First-principles data

With GGA-PBE, we obtain for WCr3O8 [Cmmm, no. 65] ((001)-plane biaxial strain: +1.6%) a DOS within ~0.4 eV of E_F of 0.250 states/eV per atom, a spin polarisation near the Fermi level of 81.10 % and a maximum spin magnetic moment on a single atom of 2.712 μB. With GFN1-xTB (tight binding), we obtain for NbW3S7Se [P3m1, no. 156] (uniaxial strain ∥ [11-20]: +1.6%, transverse dimensions constant) a DOS within ~0.4 eV of E_F of 0.251 states/eV per atom, a strain-induced change in total energy of 2.429 meV atom⁻¹ and a tension-positive uniaxial stress of 2.681 GPa.